transition-state theory on optB88-vdW//r2SCAN+rVV10 run on Cu(111) (clean surface), tetrakis(dimethylamido)titanium adsorbed, in-plane cell area 0.88 nm² (remark: not checked against measurements; crowded by its periodic images) finished: Arrhenius activation energy for molecular desorption (250 °C) = 1.10 eV, log10 k_des (k_des in s⁻¹) for desorption of the intact molecule at 150 °C = 8.5, log10 k_des (k_des in s⁻¹) for desorption of the intact molecule at 250 °C = 11.0, log10 k_des (k_des in s⁻¹) for desorption of the intact molecule at 350 °C = 12.7
HSE06 ΔSCF on r2SCAN geometries run on In-Ga-Zn oxide (amorphous, 1:1:4 metal atomic ratio), O atom (neighbours Ga at 1.82 Å (which has 4 O), Zn at 1.98 Å (4 O), Zn at 2.04 Å (4 O), Zn at 2.13 Å (5 O)), defect-free quenched configuration #3 (remark: not checked against measurements; a learned potential made the glass) finished: ΔEB(O 1s) with respect to the pristine-film O average = 0.21 eV